formula & system & method & remark & Ga 1s binding energy shift without final-state effects, relative to the Ga average in the defect-free film [eV] & change in the atom's initial-state Ga 1s binding energy on introducing the defect [eV] \\
\hline
amorphous In-Ga oxide (In:Ga = 1:5) & Ga atom (neighbours O at 1.81, 1.82, 1.85 and 1.91 Å; nearest metal Ga at 3.17 Å; 2.41 Å from the defect) at interstitial H (charge +1; as a hydroxyl; nearest metals Ga at 2.3 Å, Ga at 2.4 Å, Ga at 2.5 Å, In at 3.1 Å and In at 3.2 Å) & DFT-r2SCAN & not checked against measurements; a learned potential made the glass; without the cell's charged background, about 0.2 eV higher per unit of positive charge; with the core hole its sign may differ & -0.06 & 0.34 \\
a-In–Ga–Zn–O with cation ratio In:Ga:Zn = 3:1:2 & Ga atom (bonded to 4 O; 3.94 Å from the defect) at an O vacancy holding two H (charge +2; as one H on metal and a hydroxyl; the missing O was bonded to 1 In, 1 Ga and 2 Zn; nearest metals Zn at 1.7 Å, Ga at 2.0 Å, Zn at 2.1 Å, In at 3.0 Å and Ga at 3.4 Å) & DFT-r2SCAN & not checked against measurements; a learned potential made the glass; includes a lasting rearrangement of the glass; without the cell's charged background, about 0.2 eV higher per unit of positive charge; with the core hole its sign may differ & 0.34 & -0.01 \\
low-density amorphous InGaZnO4 (4.75 g/cm³) & Ga atom (neighbours O at 1.80, 1.83 and 1.89 Å; H at 1.57 Å; nearest metal Zn at 2.72 Å; 1.57 Å from the defect) at an O vacancy holding two H (charge 0; as two H on metals; the missing O was bonded to 2 In and 1 Ga; nearest metals Ga at 1.9 Å, In at 2.3 Å, In at 2.3 Å, In at 3.5 Å and Zn at 4.0 Å) & DFT-r2SCAN & not checked against measurements; a learned potential made the glass; with the core hole its sign may differ & 0.00 & 0.16 \\
amorphous Ga-Zn-O with Ga:Zn = 5:1 & Ga atom (bonded to 4 O; 3.28 Å from the defect) at interstitial H (charge -1; as a hydroxyl; nearest metals Ga at 2.6 Å, Zn at 2.7 Å, Ga at 3.1 Å, Ga at 3.2 Å and Ga at 3.3 Å) & DFT-r2SCAN & not checked against measurements; a learned potential made the glass; metals trap two of the electrons, and in HSE06 such forms are almost never as stable as charge +1; includes a lasting rearrangement of the glass; without the cell's charged background, about 0.2 eV higher per unit of positive charge; with the core hole its sign may differ & 0.34 & 0.04 \\
amorphous Ga-Zn oxide (Ga:Zn = 1:1) & Ga atom (bonded to 4 O; 3.16 Å from the defect) at an O vacancy (charge +2; the missing O was bonded to 2 Ga and 1 Zn; nearest metals Ga at 1.9 Å, Ga at 2.0 Å, Zn at 2.2 Å, Zn at 3.1 Å and Ga at 3.2 Å) & DFT-r2SCAN & not checked against measurements; a learned potential made the glass; without the cell's charged background, about 0.2 eV higher per unit of positive charge; with the core hole its sign may differ & 0.48 & 0.55 \\
amorphous In-Ga-O with In:Ga = 1:1 & Ga atom (neighbours O at 1.81, 1.82, 1.87 and 1.93 Å; nearest metal Ga at 2.91 Å; 3.95 Å from the defect) at an O vacancy (charge +2; the missing O was bonded to 4 In; nearest metals In at 2.1 Å, In at 2.2 Å, In at 2.5 Å, In at 2.7 Å and Ga at 3.7 Å) & DFT-r2SCAN & not checked against measurements; a learned potential made the glass; without the cell's charged background, about 0.2 eV higher per unit of positive charge; with the core hole its sign may differ & -0.05 & 0.34 \\
a-In–Ga–Zn–O with cation ratio In:Ga:Zn = 1:1:4 & Ga atom (with a share of the trapped electrons; neighbours O at 1.89, 1.97 and 2.01 Å; nearest metal Zn at 2.45 Å; 1.55 Å from the defect) at an O vacancy (charge 0; the missing O was bonded to 1 Ga and 3 Zn; nearest metals Zn at 1.5 Å, Ga at 1.6 Å, Zn at 2.2 Å, Zn at 2.6 Å and Zn at 2.8 Å) & DFT-r2SCAN & not checked against measurements; a learned potential made the glass; includes a lasting rearrangement of the glass; with the core hole its sign may differ & 0.27 & -0.01 \\
am-Ga2O3 & Ga atom (bonded to 5 O; 3.73 Å from the defect) at interstitial H (charge +1; as a hydroxyl; nearest metals Ga at 2.3 Å, Ga at 2.6 Å, Ga at 2.7 Å, Ga at 2.8 Å and Ga at 2.9 Å) & DFT-r2SCAN & not checked against measurements; a learned potential made the glass; includes a lasting rearrangement of the glass; without the cell's charged background, about 0.2 eV higher per unit of positive charge; with the core hole its sign may differ & 0.32 & 0.10 \\